| Crystal | System | Method | Remark | Result |
|---|---|---|---|---|
| bare Ru(0001) surface | reaction HfI4 → HfI3* + I* at a full inhibitor layer of aniline (bound by aniline → C6H6N* + ½ H2; 1.9 per nm²), 1.57 nm² cell, gas at 10 Pa | transition-state theory on optB88-vdW//r2SCAN+rVV10 | not checked against measurements; an unconfirmed saddle; the inhibitors move aside, over an unknown barrier; with estimated vibrations | decadic logarithm of the reverse reaction rate constant, k in s⁻¹, at 250 °C 11.8; log10 of the probability of reaction per gas-surface collision at 250 °C 0.0 |
| bare W(110) surface | reaction MoF6 → MoF5* + F* at a full inhibitor layer of pyridine (bound by pyridine → C5H4N* + ½ H2; 4.7 per nm²), 1.48 nm² cell, gas at 10 Pa | transition-state theory on optB88-vdW//r2SCAN+rVV10 | not checked against measurements; each molecule is taken to wait as the bound ion; from a constrained structure, not a true saddle; other bonds change too; the inhibitors move aside, over an unknown barrier; the top may be a constrained point on the way into the layer; with estimated vibrations | decadic logarithm of the reverse reaction rate constant, k in s⁻¹, at 400 °C 10.3 |
| clean TiN (100) facet | reaction [C4H9S]* + MoO2Br2 → Br* + [C4H9S]MoO2Br* at a full inhibitor layer of butanethiol (bound by BuSH → C4H9S* + ½ H2; 5.6 per nm²), less one molecule per cell,, 1.78 nm² cell, gas at 10 Pa | transition-state theory on optB88-vdW//r2SCAN+rVV10 | not checked against measurements; a higher saddle may lie on the way; from a constrained structure, not a true saddle; in the adsorbed product the ligand only bridges to the surface; other bonds change too; the reference layer relaxed to a lower form; the top may be a constrained point on the way into the layer; with estimated vibrations | decadic logarithm of the reverse reaction rate constant, k in s⁻¹, at 400 °C -0.7 |